At the r2SCAN meta-GGA level, Sr3(BO3)P in P63/mmc shows a shear modulus of 41 GPa and a Young's modulus of 101 GPa. At the r2SCAN meta-GGA level, ZrCu2Cd in No. 225 shows a shear modulus of 58 GPa and a Young's modulus of 151 GPa. According to r2SCAN meta-GGA, MnPdGe in No. 189 has an elongation of the equilibrium shape of 1, a flatness of the equilibrium shape of 1.16, a mean surface energy of the equilibrium shape of 1.09 J/m², a formation energy of a 5 nm particle of -0.267 eV per atom and a sphericity of the equilibrium shape of 0.93. At the r2SCAN meta-GGA level, the (01-12) surface plane of Mn6Fe7 in No. 166 shows a work function of 4.18 eV. According to r2SCAN meta-GGA, Zr2Cu2In in No. 127 (treated as non-magnetic) has a volume of 18.0 Å³/atom. According to r²SCAN+rVV10, the (112) surface plane of Bi3PtO7 in No. 20 has a surface energy of 0.85 J/m2. According to HSEsol, Mg8Sn7GeAs16 in I-4 has a volume of 26.7 Å³/atom. According to r²SCAN+rVV10, the (101) surface of Cd2SnSiAs4 in I-4 (remark: may be polar) has a surface energy of 0.84 J/m2. At the r²SCAN+rVV10 level, the (10-1) surface plane of Zr2CoP in No. 11 shows a work function of 3.27 eV. According to r²SCAN+rVV10, AgGe2Te3 in No. 2 has a bulk modulus of 30 GPa. According to B3LYP, PbCd15Se16 in Im-3m has a net magnetic moment of 0.00 μB/atom. According to r2SCAN meta-GGA, MgCo16Ru47 in Cm has a density of 11.58 g/cm³, an energy above competing phases of 136 meV/atom, a cohesive energy of 5.70 eV/atom and a states at Fermi level of 0.93 per eV per atom.